DFT results

| formula | symmetry | system | functional | remark | substitution energy E<sub>sub</sub> [eV] |
|---|---|---|---|---|---|
| BGO (bismuth orthogermanate) | - | Se-for-Bi substitution (SeBi), sublattice concentration 1/8 | r2SCAN | - | 5.1 |
| LaZnSbS | R-3m | Te substituting for Sb, 1 in 8 | r2SCAN | - | -0.4 |
| HPbSeBr | C2/m | Te-for-Br substitution (TeBr), sublattice concentration 1/6 | GAM | doubtful: it includes the strain energy of another functional's geometry | 2.3 |
| Mg5Y3 | Cmmm | Li substituting for Mg (site 3 of 3), 1 in 20 | r2SCAN+SOC | doubtful: it includes the strain energy of another functional's geometry | 0.4 |
| Ag2ZnI4 | Pmn21 | Hg substituting for Zn, 1 in 4 | r2SCAN+D4 | - | 1.0 |
| In<sub>3</sub>GaSe<sub>2</sub>S<sub>2</sub> | P3m1 | Sn-for-In substitution (SnIn) (site 4 of 6), sublattice concentration 1/18 | r2SCAN+D3(BJ) | - | 1.7 |
| CsNaTiO3 | Cmcm | S substituting for O (6-fold site), 1 in 18 | TM | doubtful: it includes the strain energy of another functional's geometry | 3.6 |
| V<sub>2</sub>HfTa<sub>2</sub>C<sub>5</sub> | R3m | B-for-C substitution (B<sub>C</sub>) (next to 3 Hf and 3 Ta), sublattice concentration 1/20 | HSE06 | doubtful | 0.7 |
| Nb<sub>3</sub>Si<sub>2</sub> | P4/mbm | Cd-for-Nb substitution (CdNb) (4-fold site), sublattice concentration 1/18 | HSE06 | - | 1.7 |
| Y<sub>4</sub>ZnGa<sub>3</sub> | Pmm2 | Li-for-Ga substitution (LiGa) (site 3 of 3), sublattice concentration 1/12 | r2SCAN+SOC | doubtful: it includes the strain energy of another functional's geometry | 2.0 |
| CoPt<sub>3</sub>Ni<sub>2</sub>Al<sub>6</sub> | C2/m | Ga-for-Al substitution (GaAl) (next to 2 Co, 2 Ni and 4 Pt), sublattice concentration 1/12 | PET-OMat-S (machine-learned potential) | not the ground state | 0.8 |
| ordered Cd<sub>0.4</sub>Zn<sub>0.6</sub>Te | R3m | Se-for-Te substitution (SeTe) (site 4 of 5), sublattice concentration 1/20 | LDA | doubtful: it includes the strain energy of another functional's geometry | -0.2 |
| Li<sub>3</sub>HTeO<sub>4</sub> | P2<sub>1</sub>/m | Pb-for-Li substitution (PbLi) (site 1 of 2), sublattice concentration 1/12 | optB88-vdW | doubtful: it includes the strain energy of another functional's geometry | 4.3 |
| Sr<sub>2</sub>TeI<sub>2</sub> | P-3m1 | Sb-for-Te substitution (SbTe), sublattice concentration 1/7 | rVV10 | - | 2.5 |
| Na<sub>2</sub>PSe<sub>3</sub> | Cmce | S-for-P substitution (SP), sublattice concentration 1/4 | HSE06 | doubtful: it includes the strain energy of another functional's geometry | 2.9 |
| Al<sub>6</sub>As<sub>5</sub>Sb | Pmm2 | Ge-for-Al substitution (GeAl) (site 1 of 4), sublattice concentration 1/12 | LDA | doubtful: it includes the strain energy of another functional's geometry | 1.5 |
| V<sub>2</sub>CoPd | P4/mmm | Cd-for-Pd substitution (Cd<sub>Pd</sub>), sublattice concentration 1/8 | r2SCAN+SOC | doubtful: it includes the strain energy of another functional's geometry | 1.2 |
| TiNbAl<sub>2</sub> | I-4m2 | Sn-for-Al substitution (SnAl) (site 1 of 2), sublattice concentration 1/18 | HSE06 | doubtful: it includes the strain energy of another functional's geometry | 0.4 |
| LaCu<sub>7</sub>O<sub>12</sub> | Im-3 | Cd-for-Cu substitution (CdCu) (6-fold site), sublattice concentration 1/14 | PBEsol | - | 0.1 |
| La<sub>5</sub>Si<sub>2</sub>Sb | Fmmm | Ge-for-Si substitution (GeSi), sublattice concentration 1/8 | LDA | doubtful: it includes the strain energy of another functional's geometry | -0.3 |
| NbNi<sub>9</sub>Si<sub>2</sub> | P4/mmm | Sb-for-Si substitution (SbSi), sublattice concentration 1/8 | r2SCAN | - | 1.6 |
| Ti5Si3 | P63/mcm | Cr substituting for Ti (15-fold site), 1 in 20 | r2SCAN | - | 1.4 |
| LuRhSn | P31m | Cu substituting for Rh (next to 6 Lu and 3 Sn), 1 in 9 | r2SCAN+SOC | doubtful: it includes the strain energy of another functional's geometry | 0.9 |
| ilmenite-type lithium metaniobate | - | Fe-for-Li substitution (FeLi), sublattice concentration 1/8 | WC | doubtful: it includes the strain energy of another functional's geometry | 3.6 |